Calculated properties

We ran rev-vdW-DF2//r2SCAN+rVV10 on the reaction O-H* + SiH3(NiPr2) → O-SiH3* + HNiPr2 (first ligand exchange) on hydroxylated β-phase Ga2O3(010) surface, with terminal and bridging OH densities of 5.8 and 5.8 nm⁻² (1.37 nm² cell) (remark: not checked against measurements) and found that its reactant adsorption energy (negative if bound) is -0.74 eV and its net energy change from isolated reactants to isolated products at the most favorable site examined is -0.72 eV.